First-principles data

Q: What does r2SCAN+rVV10 give for substitutional Pb on the Sn site (Pb$_{Sn}$) in Br$_{4}$Na$_{2}$Sn (space group No. 65) (site fraction 1/4)?
A: The energy of substitution is -0.7 eV.

Task: estimate the MACE-MPA-0 (machine-learned potential) result for substitutional Sb on the P site (Sb$_{P}$) in PRbS$_{3}$ (space group No. 71) (site fraction 1/8).
Answer: energy of substitution 1.2 eV

Task: estimate the SevenNet-0 (machine-learned potential) result for As substituting for Se (site 1 of 2) in Pb3SSe2 (space group P-1) (1 in 8).
Answer: energy of substitution 1.2 eV

Q: What does TM give for substitutional Pd on the Ca site (Pd$_{Ca}$) in scheelite-type CaMoO$_{4}$ (space group No. 88) (site fraction 1/4) (remark: doubtful: it includes the strain energy of another functional's geometry)?
A: The energy of substitution is 8.3 eV.

Task: estimate the MACE-MPA-0 (machine-learned potential) result for substitutional Mo on the W site (Mo$_{W}$) in CoSi$_{2}$WZr (space group No. 119) (site fraction 1/5).
Answer: energy of substitution -0.6 eV

Q: What does HSE06 hybrid DFT give for substitutional Hg on the Cu site (Hg$_{Cu}$) in CoCu$_{2}$Se$_{4}$Sn (space group No. 121) (site fraction 1/8) (remark: doubtful: it includes the strain energy of another functional's geometry)?
A: The energy of substitution is 1.1 eV.

Task: estimate the r2SCAN meta-GGA result for substitutional Hf on the Ta site (Hf$_{Ta}$) (3-fold site) in Ba$_{5}$O$_{15}$Ta$_{4}$ (space group No. 164) (site fraction 1/4) (remark: doubtful).
Answer: energy of substitution 1.8 eV

Q: What does SCAN+rVV10 give for substitutional Mo on the Sn site (Mo$_{Sn}$) in rock-salt SeSn (space group No. 225) (site fraction 1/16) (remark: doubtful: it includes the strain energy of another functional's geometry)?
A: The energy of substitution is 1.8 eV.

Task: estimate the PET-OMat-S (machine-learned potential) result for substitutional Ru on the Mg site (Ru$_{Mg}$) (4-fold site) in Mg$_{2}$O$_{4}$Si (space group No. 36) (site fraction 1/12).
Answer: energy of substitution 6.2 eV

Task: estimate the vdW-DF-cx result for substitutional Al on the Mg site (Al$_{Mg}$) in CaGa$_{2}$Mg (space group No. 123) (site fraction 1/8) (remark: doubtful: it includes the strain energy of another functional's geometry).
Answer: energy of substitution 0.3 eV

Q: What does MS0 give for substitutional vanadium on the W site (site 5 of 5) in CuIr$_{5}$MoW$_{5}$ (space group No. 6) (site fraction 1/10) (remark: doubtful: it includes the strain energy of another functional's geometry)?
A: The energy of substitution is -0.5 eV.

Q: What does r2SCAN meta-GGA give for substitutional Sc on the Y site (Sc$_{Y}$) in CuSiY (space group No. 194) (site fraction 1/8)?
A: The energy of substitution is 0.4 eV.